Q: What does r2SCAN+SOC give for the (0 1 0) Ba2N2F surface in C2/c (thickness t = 4.1 Å) (remark: doubtful: it includes the strain energy of another functional's geometry)?
A: The specific surface energy is 0.66 J/m^2.

Task: estimate the DFT-r2SCAN result for WAl3 in Fmmm.
Answer: V/N 14.9 Å^3/atom

Task: estimate the DFT-HSE06 result for the (1 1 0) MnPdGa2 surface in P4/mmm (thickness t = 7.9 Å) (remark: doubtful).
Answer: vacuum work function 4.61 eV

Q: What does DFT-r2SCAN give for a neutral Mn vacancy in Mn2AgSnSe4 in I-42m (32-atom cell)?
A: The mean density of states in a window of roughly ±0.4 eV centred on E_F is 0.277 states/eV per atom, the spin polarisation in the vicinity of the Fermi level is -20.16 %, the net spin magnetization integrated over the cell is 3.256 μB and the maximum atom-resolved spin moment is 4.286 μB.

Q: What does DFT-HSE06 give for a Ta(Ti) center in a sheet of TiPtSe4 (1 out of 6)?
A: The vacuum work function is 4.57 eV.

Task: estimate the HSE12s result for a neutral Pd(i) center in La2Pd6Sn in P-3 (periodic cell with 27 atoms) (remark: doubtful: the average over energy may be far from the value at the Fermi level itself, and can even change the other way).
Answer: mean density of states in a window of roughly ±0.4 eV centred on E_F 0.428 states/eV per atom

Task: estimate the DFT-r2SCAN result for Ni9Hf4Ti5 in P31m.
Answer: formation energy -0.40 eV/atom

Task: estimate the MACE-MPA-0 (machine-learned potential) result for MgCd3Cu6Si2 in P3m1.
Answer: K_0 98 GPa

Q: What does HSE06+D3(BJ) give for a Ge(Sn) center in SnPt2S4Se2 in P3m1 (1 out of 4) (remark: doubtful: it includes the strain energy of another functional's geometry)?
A: The substitution energy is 0.70 eV.

Q: What does DFT-r2SCAN give for BaAu3In3 in Pmmn?
A: The theoretical band gap E_g is 0.00 eV.

Q: What does DFT-PBEsol give for Ga3N2As in P3m1?
A: The mean density of states in a window of roughly ±0.4 eV centred on E_F is 0.146 states/eV per atom.

Q: What does DFT-PBEsol give for a Si(Ni) center (site 1 of 2) in SrNi4O8 in R-3m (1 out of 8)?
A: The substitution energy is -5.95 eV.